Substitutional copper on the manganese site (CuMn) in cubic MnFeSi2 [Fm-3m, no. 225] (1 in 8) was studied in r2SCAN-L (remark: doubtful: it includes the strain energy of another functional's geometry), where its substitutional energy equals 0.9 eV. Substitutional nickel on the rhodium site (NiRh) in tetragonal RhPtCu6 [P4/mmm, no. 123] (1 in 4) was studied in r2SCAN, where its substitutional energy equals 0.1 eV. Substitutional boron on the selenium site (BSe) (site 1 of 2) in rhombohedral Sc8As3PSe4 [R-3m, no. 166] (1 in 8) was studied in LDA (remark: doubtful: it includes the strain energy of another functional's geometry), where its substitutional energy equals 3.5 eV. Within PBEsol, substitutional silver on the germanium site (AgGe) in alpha-cristobalite GeO2 (1 in 8) is found to have a substitutional energy of 7.5 eV. Within SOGGA, substitutional aluminum on the molybdenum site (AlMo) in orthorhombic MoP2 [Cmc2_1, no. 36] (1 in 12) is found to have a substitutional energy of 2.8 eV. Within r2SCAN, Ce substituting for Mo in scheelite-type SrMoO4 [I41/a] (1 in 4) (remark: doubtful: it includes the strain energy of another functional's geometry) is found to have a substitutional energy of 2.3 eV. Substitutional lanthanum on the strontium site (LaSr) in tetragonal Sr2Pt3AgAl4 [P-4m2, no. 115] (1 in 8) was studied in r2SCAN+SOC (remark: doubtful: it includes the strain energy of another functional's geometry), where its substitutional energy equals -0.6 eV. Within LDA, substitutional gallium on the magnesium site (GaMg) in tetragonal MgNi2O4 [I4_1/amd, no. 141] (1 in 4) (remark: doubtful: it includes the strain energy of another functional's geometry) is found to have a substitutional energy of 1.2 eV. Sc substituting for Zn in zinc-blende ZnS [F-43m] (1 in 27) was studied in HSE06 (remark: doubtful: it includes the strain energy of another functional's geometry), where its substitutional energy equals -0.3 eV. Substitutional molybdenum on the titanium site (MoTi) (site 2 of 3) in rhombohedral Ti4Pt3 [R-3, no. 148] (1 in 16) was studied in PBEsol, where its substitutional energy equals 0.2 eV. Substitutional gallium on the silicon site (GaSi) in cubic Co2AlSi [Fm-3m, no. 225] (1 in 8) was studied in optPBE-vdW (remark: doubtful: it includes the strain energy of another functional's geometry), where its substitutional energy equals 0.3 eV. Substitutional antimony on the tin site (SbSn) (4-fold site) in orthorhombic Sr2Mg4Sn3Ge [C222, no. 21] (1 in 9) was studied in MACE-MPA-0 (machine-learned potential), where its substitutional energy equals -0.3 eV. Within PET-OMAD-S (machine-learned potential), N substituting for S (site 2 of 4) in Zr2TiSnS8 [P2/m] (1 in 16) (remark: doubtful: it includes the strain energy of another functional's geometry) is found to have a substitutional energy of 1.6 eV. Within PBEsol, Co substituting for Fe in KLaFe2O6 [P4/mmm] (1 in 8) is found to have a substitutional energy of 1.1 eV. Substitutional hafnium on the palladium site (HfPd) in kotulskite (PdTe) (1 in 16) was studied in vdW-DF-C09 (remark: doubtful: it includes the strain energy of another functional's geometry), where its substitutional energy equals -0.6 eV. Substitutional selenium on the boron site (SeB) in tetragonal Nb3B2 [P4/mbm, no. 127] (1 in 12) was studied in r2SCAN, where its substitutional energy equals 1.5 eV.